Simulation summary

We ran HSE06 hybrid DFT on PtSiO3 (#12) (remark: doubtful: it includes the strain energy of another functional's geometry) and found that its energy of formation is -1.68 eV/atom.
When LaLuNb2O8 (Cm) (+2% biaxial strain in the (001) plane) is calculated with HISS, the calculated band gap is 4.92 eV.
We ran HISS on W3Ge5As (#5) (in the unit cell of Ta3Ge5As) and found that its calculated band gap is 0.00 eV.
We ran SevenNet-0 (machine-learned potential) on Hf2V3Co (R-3m) and found that its shear modulus (Hill average) is 21.30 GPa, its Young's modulus (Hill average) is 61.23 GPa, its elastic constant C11 is 190.0 GPa, its elastic constant C12 is 148.4 GPa, its elastic constant C13 is 145.2 GPa and its elastic constant C33 is 205.2 GPa.
When NbTiCN (#160) (under an applied pressure of 7.5 GPa) is calculated with HSE06 hybrid DFT, the density of states within about 0.2 eV of the Fermi level is 0.269 states/eV per atom and the mean Fermi velocity is 7.890 10⁵ m/s.
When SnIrF6 (#148) is calculated with r2SCAN meta-GGA, the bulk modulus is 30 GPa.
We ran r2SCAN meta-GGA on W2Co3Cu (#166) (in the unit cell of Nb2Co3Cu) and found that its calculated band gap is 0.00 eV.
We ran SevenNet-0 (machine-learned potential) on Sc2HfTe4 (#65) (biaxially strained by +1% in the (001) plane) and found that its energy relative to the unstrained cell is 1.035 meV/atom and its mean in-plane stress, positive in tension is 0.583 GPa.